Computed values

- non-crystalline In–Ga–Zn oxide with [In]:[Ga]:[Zn] = 1:1:4, Zn atom (bonded to 4 O; 3.33 Å from the defect) at an O vacancy (charge +2; the missing O was bonded to 2 In and 2 Zn; nearest metals Zn at 2.2 Å, Zn at 2.2 Å, Ga at 2.7 Å, In at 2.8 Å and In at 2.9 Å): DFT-r2SCAN (remark: not checked against measurements; a learned potential made the glass; without the cell's charged background, about 0.2 eV higher per unit of positive charge; with the core hole its sign may differ) initial-state Zn 1s binding-energy shift (relative to its element's mean in the defect-free film) 0.02 eV, initial-state Zn 1s binding-energy shift (relative to the same atom without the defect) 0.09 eV